Simulation summary

According to r2SCAN, wurtzite AlN with 33.3% Gd on the cation sublattice ((0001) film, 0% epitaxial strain, one Al<sub>32</sub>Gd<sub>16</sub>N<sub>48</sub> SQS supercell) (remark: not checked against measurements) has a c-axis longitudinal speed of sound under open-circuit conditions of 6.92 km/s.
At the r2SCAN level, an ordered alloy with S on 1 of 8 P sites in indium monophosphide (F-43m, No. 216) (F-43m In<sub>8</sub>P<sub>7</sub>S cell, zero net charge, (111)[11-2] shear deformation with all other strains free to relax) shows a d(In–P) of the most stretched bond at shear strain γ = 0% of 2.559 angstrom, a d(In–P) of the most stretched bond at shear strain γ = 1.4% of 2.560 angstrom, a d(In–P) of the most stretched bond at shear strain γ = 3.5% of 2.562 angstrom, a d(In–P) of the most stretched bond at shear strain γ = 7% of 2.565 angstrom, a d(In–P) of the most stretched bond at shear strain γ = 10.5% of 2.568 angstrom and a d(In–P) of the most stretched bond at shear strain γ = 14% of 2.571 angstrom.
According to PBE0-D3(BJ), the gas-phase reaction Nb(NtBu)(OiPr)3 → Nb(NtBu)H(OiPr)2 + Me2CO (remark: not checked against measurements) has a reaction enthalpy ΔH<sub>r</sub> at T = 298 K of 199.9 kJ mol⁻¹ and a ΔS(298 K, 1 bar) for the reaction of 207 J/(mol K).
At the ωB97M-V//ωB97X-D3(BJ) level, gaseous MoO2(acac) (name: (acetylacetonato)dioxomolybdenum) (remark: a ground state's spin is unsure) shows a negative-ion energy change on relaxing from the neutral's geometry of -0.24 eV.
At the transition-state theory on r²SCAN+rVV10 level, the reaction Ru(cymene)(chd) → C16H21Ru* + H* (by C-H scission; Ru(cymene)(chd) = (1,3-cyclohexadiene)(p-cymene)ruthenium) at a full inhibitor layer of aniline (bound by aniline → C6H6N* + ½ H2; 1.9 per nm²), less one molecule per cell, on bare Ru(0001) (1.57 nm² cell, gas at 10 Pa) (remark: not checked against measurements; a higher saddle may lie on the way; with estimated vibrations) shows a log10(k<sub>rev</sub>/s⁻¹) at 250 °C of 11.0 and a log10 of the reaction probability per surface collision at 250 °C of 0.0.
According to LAK on r²SCAN geometries, an O atom (bonded to 2 In and 2 Zn at 1.91 to 2.17 Å) in amorphous In-Ga-Zn-O (In:Ga:Zn = 5:1:3) (quenched sample no. 4, free of defects) (remark: such values missed their lab check; a learned potential made the glass) has a ¹⁷O quadrupolar coupling constant C_Q of 1.91 MHz.
According to transition-state theory on r²SCAN+rVV10, the reaction [C4H11O3Si]* + Mo(CO)6 → [C4H11O3Si]Mo(CO)5* + CO at a full inhibitor layer of butyltrihydroxysilane (bound by Si(nBu)(OH)3 + NH2* → SiC4H11O3* + NH3; 3.4 per nm²), less one molecule per cell, on amorphous Si<sub>3</sub>N<sub>4</sub> film surface with NH<sub>2</sub> and NH site densities of 4.3 and 4.3 nm⁻², respectively (supercell area 1.16 nm², p<sub>gas</sub> = 10 Pa) (remark: not checked against measurements; an unconfirmed saddle; its edge-sharing tetrahedra may be unusually reactive; one patch of a glass that a learned potential made; the reference layer relaxed to a lower form; the slab has a lower form; with estimated vibrations) has an Arrhenius E<sub>a</sub> of the reaction from the adsorbed state at 250 °C of 1.37 eV, a log10 of the pre-exponential factor for the reaction from the adsorbed state in s⁻¹ at 250 °C of 11.6, a log10 of the first-order rate constant for reaction of the adsorbed species, in s⁻¹, at 250 °C of -1.6, a log10(k<sub>rev</sub>/s⁻¹) at 250 °C of 7.0 and a log10 of the reaction probability per surface collision at 250 °C of -11.2.
According to r²SCAN+rVV10 on r²SCAN geometries, Rh dissolved interstitially in a-SiCN:H with 39% H (+2 charge state, Fermi level at the middle of the gap, averaged over supercells using the most stable site in each) (remark: not checked against measurements; the glass is a bond-switching model; the glass settled further in some cells) has a solution energy referenced to bulk Rh of 4.50 eV and a dissolution energy with respect to a free Rh atom of -1.29 eV.
According to rev-vdW-DF2, CHC(CF)O* on Cu(111) has a total net Bader charge summed over the adsorbate atoms of -0.91 e, a ΔΦ<sub>ads</sub> at an area of 0.9 nm² per adsorbate of 0.97 eV and a maximum harmonic vibrational wavenumber of the adsorbate of 2888 1/cm.
At the LAK on r²SCAN geometries level, a Zn atom (bonded to 4 O; 2.92 Å from the defect) at an O vacancy (charge +2; the missing O was bonded to 1 In, 1 Ga and 2 Zn; nearest metals Ga at 1.9 Å, In at 2.4 Å, Zn at 2.4 Å, Zn at 2.9 Å and Zn at 3.0 Å) in amorphous In-Ga-Zn oxide (In:Ga:Zn = 3:1:2) (remark: such values missed their lab check; a learned potential made the glass; includes a lasting rearrangement of the glass) shows a QCC C_Q for Zn-67 of 15.3 MHz.
According to transition-state theory on ωB97M(2)//PBE0-D3(BJ), the gas-phase reaction ZnMe(nPr) → ZnHMe + propene (remark: not checked against measurements) has a base-10 logarithm of the high-pressure limiting rate constant (in s⁻¹) at 200 °C of -7.7, a base-10 logarithm of the high-pressure limiting rate constant (in s⁻¹) at 300 °C of -4.0 and a base-10 logarithm of the high-pressure limiting rate constant (in s⁻¹) at 400 °C of -1.4.
At the PBEsol on rescaled r²SCAN geometries level, a free-standing 1.78 nm thick (110) film of molybdenum (Im-3m, No. 229) (thickness: 8 atomic layers, adsorbate: N (ordered, top side only), coverage: 7.1 atoms/nm²) shows an electronic density of states D(E<sub>F</sub>) per atom of the conducting material of 0.650 states/(eV atom).
At the r2SCAN level, an O atom (bonded to 2 In and 2 Zn; 3.70 Å from the defect) at an O vacancy (charge 0; the missing O was bonded to 3 In; nearest metals In at 1.8 Å, In at 1.9 Å, In at 2.7 Å, Zn at 3.0 Å and Zn at 3.3 Å) in amorphous In-Zn-O with In:Zn = 1:1 (remark: such values missed their lab check; a learned potential made the glass) shows a ¹⁷O quadrupolar coupling constant C_Q of -1.55 MHz and a η<sub>Q</sub> of 0.59.
According to PBEsol ΔSCF on HSE06 geometries, an In atom (bonded to 3 O at 2.04 to 2.13 Å and 1 N at 2.31 Å; bonded to the added N; 5.9 Å into the amorphous InGa3Zn2O8 from the interface) at an O vacancy with added N (charge +1; 6.7 Å into the amorphous InGa3Zn2O8 from the interface) in a stack of amorphous HfO<sub>2</sub> film on amorphous InGa<sub>3</sub>Zn<sub>2</sub>O<sub>8</sub> (remark: atoms' shifts narrowly missed their lab check; one small model of the interface; includes a wider rearrangement of the stack) has a ΔBE(In 3d) vs. the interior mean of defect-free amorphous InGa<sub>3</sub>Zn<sub>2</sub>O<sub>8</sub> of 0.24 eV, a ΔE<sub>init</sub>(In 3d) relative to the mean binding energy inside defect-free a-InGa<sub>3</sub>Zn<sub>2</sub>O<sub>8</sub> of 0.36 eV and a final-state shift ΔE<sub>FS</sub>(In 3d) vs. the mean line inside a-InGa<sub>3</sub>Zn<sub>2</sub>O<sub>8</sub> without the defect of -0.12 eV.
At the HSE06 on r²SCAN geometries level, an O atom (bonded to 1 In and 2 Ga; 2.84 Å from the defect) at an O vacancy holding one H (charge -1; as H on metal; the missing O was bonded to 1 In, 1 Ga and 1 Zn; nearest metals In at 1.7 Å, Ga at 1.8 Å, Zn at 2.1 Å, Zn at 2.8 Å and Ga at 3.1 Å) in amorphous InGaZnO4 (cooled at 3 K/ps) (remark: such values missed their lab check; a learned potential made the glass; metals trap two of the electrons, and in HSE06 such forms are almost never as stable as charge +1) shows a ¹⁷O quadrupolar coupling constant C_Q of 4.04 MHz.
According to HISS, a sulfur atom occupying an oxygen lattice site in periclase (magnesium monoxide) (net magnetization 0 μB (q = +2), 1 μB (q = +1)) (remark: a lower electronic state was found; one vibration describes it poorly; such barriers missed their lab check, and real ones can be far lower) has a classical barrier to electron trapping by the defect in charge state +2, from configuration-coordinate curves of 1.86 eV, a Marcus barrier for electron capture in charge state +2 of 1.12 eV, a classical barrier to hole trapping by the defect in charge state +1, from configuration-coordinate curves of 0.43 eV and a Marcus hole-capture barrier, q = +1 of 0.29 eV.
According to DD-r²SCAN, the gold interstitial in monoclinic hafnium(IV) oxide (P2<sub>1</sub>/c, No. 14) (net magnetization 1 μB (q = +2), 0 μB (q = +1)) (remark: one charge is never the lowest (negative U); such values missed their lab check) has an E<sub>em</sub> for electron capture at q = +2 (vertical, if radiative) of 2.21 eV and an E<sub>opt</sub> (vertical), electron photoionization to the conduction band from charge +1 of 5.84 eV.
According to HSE06//r²SCAN+rVV10, restructured pre-fluorinated rutile TiO<sub>2</sub>(110) carrying terminal and bridge-bonded F, following adsorption of 7.0 HF molecules per nm² (1.15 nm² surface cell) (remark: a rebuilt layer, which a real surface needn't reach; sensitive to the slab's thickness) has a change in vacuum level on surface modification, aligned to the potential in the slab interior of -0.42 eV.
According to RPBE, carbon (Fd-3m, No. 227) (sheared along [1-10] on (110), cell otherwise free to relax) has a shear force per unit deformed area at 21% shear strain of 89.9 GPa, a shear force per unit deformed area at 24.5% shear strain of 101.7 GPa, a shear force per unit deformed area at 28% shear strain of 111.1 GPa, a shear force per unit deformed area at 31.5% shear strain of 118.4 GPa, a shear force per unit deformed area at 35% shear strain of 123.7 GPa and a shear force per unit deformed area at 38.5% shear strain of 126.6 GPa.
At the HSE06 on r²SCAN geometries (VASP) level, interstitial Cu at the intrinsic stacking fault on (111) in gallium monoarsenide (F-43m, No. 216) (defect charge of +1) (remark: not checked against measurements; uncertain by about 0.005 eV from the potential step across the fault) shows a minimum segregation energy over sites in the planar fault, for the side of the polar fault on which the defect has the lower energy, negative if bound to the fault of 0.007 eV.
At the rev-vdW-DF2 level, the Nb(110) slab with a single Si-for-Nb substitution at 2.2 Å depth (remark: this method missed its lab check on pure metals) shows an E<sub>sub</sub> (Si replacing Nb, solid Si and Nb as references) of -0.75 eV and an energy of the impurity at this site relative to the same kind of site 4.6 Å deep (negative means more stable here) of 0.36 eV.
According to rev-vdW-DF2//r²SCAN+rVV10, HfCl4 adsorbed on a full inhibitor layer of aniline (bound by aniline + OH* → C6H6N* + H2O; 3.8 per nm²), less one molecule per cell, on disordered RuO2 layer on Ru(0001), with 3.8 OH per nm² (a model of ruthenium's native oxide) (1.57 nm² cell) (remark: not checked against measurements; its electronic state is in doubt; one patch of a glass that a learned potential made) has a molecular adsorption energy (negative if bound) of -1.19 eV.
According to LAK on r²SCAN geometries, SiGe (F-43m) at a substitutional Sb doping level of 2.2×10²⁰ cm⁻³ (Si-site dopant fraction x = 0.926%) (chemically ordered alloy, periodic neutral impurities, r2SCAN lattice of the undoped host, spin-orbit coupling neglected) (remark: the same calculation in HSE06 missed its lab check) has a theoretical doping-induced band gap change between the host-like band edges of -0.011 eV.
According to RPBE, a C dangling bond (backed by three Si) near the interface of SiO2 on the polar faces of 4H-SiC (0.8 Å into the 4H-SiC from interface 2, the C face, (000-1), of 4H-SiC against SiO2, total charge 0, reaction: C• + H2 → C-H + H) (remark: one path at one site in one model; the same calculation in HSE06 missed its lab check) has an energy of the initial state with respect to the neutral dangling bond plus free H<sub>2</sub> of 0.74 eV, a saddle-point energy relative to the neutral dangling bond and H<sub>2</sub> at infinite separation of 0.87 eV and a reaction energy from isolated reactants to isolated products of 0.33 eV.
At the HSE06 level, interstitial H near the interface of amorphous SiO<sub>2</sub> on amorphous InGaZnO<sub>4</sub> (model 2) (4.0 Å from interface 2 in a-SiO<sub>2</sub>, bonded to 1 O for q = +1 and to 1 Si for q = -1) (remark: one site in one model; one charge is only metastable; its depth differs with its charge; this method missed its lab check) shows an ε(+1/0) − E<sub>VBM</sub>, a-InGaZnO<sub>4</sub> of 5.62 eV, an E<sub>CBM</sub>(a-InGaZnO<sub>4</sub>) − ε(+1/0) of -3.00 eV, an ε(+1/0) − E<sub>VBM</sub>, a-SiO<sub>2</sub> of 6.57 eV, an E<sub>CBM</sub>(a-SiO<sub>2</sub>) − ε(+1/0) of 0.90 eV, an ε(+1/-1) − E<sub>VBM</sub>, a-InGaZnO<sub>4</sub> of 4.08 eV and an E<sub>CBM</sub>(a-InGaZnO<sub>4</sub>) − ε(+1/-1) of -1.46 eV.
According to r²SCAN+rVV10, Pca2₁ ZrO<sub>2</sub> with 6.25% Gd on cation sites, compensated by vacancies on 1.56% of O sites ((001) film, +2% biaxial strain, Zr<sub>30</sub>Gd<sub>2</sub>O<sub>63</sub> SQS cell, homogeneous polarization switching with polar and spacer layers interchanged) (remark: not checked against measurements; the path passes a structure below both polar states) has an energy barrier for polarization reversal of 14.9 meV per formula unit.
At the r²SCAN+rVV10 level, a surface Al atom (bonded to F and 4 O, and to C of the adsorbate; 1.8 Å below the adsorbate-free surface's top heavy atom) beside intact adsorbed CO on F-terminated amorphous Al<sub>2</sub>O<sub>3</sub> (7.2 F nm⁻²) (surface concentration Γ = 0.90 nm⁻²) (remark: one small patch, and a learned potential made the glass; the surface is metastable, as it has a lower form) shows a bond length d(Al-F) of 1.81 angstrom, a d<sub>min</sub>(Al–O) of 1.83 angstrom, a longest Al–O bond length of 1.99 angstrom and a length of the Al-C bond to the adsorbed species of 2.22 angstrom.
At the PBE0-D3(BJ)//ωB97X-D3(BJ) level, the gas-phase dissociative ionization e⁻ + HfEtCl3 → HfCl3 + C2H5⁺ + 2 e⁻ (remark: not checked against measurements) shows a thermochemical threshold E<sub>th</sub>(0 K) of 11.26 eV.
At the PBE0-D3(BJ)//ωB97X-D3(BJ) level, the gas-phase reaction HfCpCl3 + Si(NH2)4 → Hf(NHSi(NH2)3)Cl3 + CpH (second reactant: a molecular model of an amino group; surface modeled: silicon nitride) (remark: not checked against measurements; the pair has a much lower bound form, so the molecule may stay on the site instead; the new group bends back onto the metal, which a surface may not allow) shows an enthalpy change of the reaction at 298 K of 14.9 kJ mol⁻¹.
At the r²SCAN+rVV10 level, an isolated W atom on a single MoS<sub>2</sub> layer (remark: this method missed its lab check on barriers; the adatom is metastable, as it's lower once it enters or rearranges the surface; it may sink or react before it hops; assumes that the spin changes freely along the path) shows a minimum activation energy for surface diffusion by hopping of 0.490 eV.
According to scalar-relativistic MP2, an isolated C⁰–Sr⁰ atom pair (pair energy minus the sum of the isolated-atom energies, lowest state found) (remark: not checked against measurements) has an interatomic potential at 1.5 Å of 3.401 eV, an interatomic potential at 1.6 Å of 1.886 eV, an interatomic potential at 1.8 Å of 0.362 eV and an interatomic potential at 2 Å of -1.062 eV.
According to PBE0-D3(BJ)//ωB97X-D3(BJ), the gas-phase dissociative ionization e⁻ + ZrCl2(OH) → ZrCl(OH)⁺ + Cl + 2 e⁻ (remark: not checked against measurements) has a thermochemical threshold E<sub>th</sub>(0 K) of 11.99 eV.